Computed values

Q: What does DFT-PBEsol give for MgGd3O [R-3m]?
A: The Debye temperature from elastic constants is 277.1 K.

Task: estimate the DFT (r2SCAN) result for niobium tantalum carbide (Nb2TaC2) [C2/c].
Answer: Debye temperature from elastic constants 525.8 K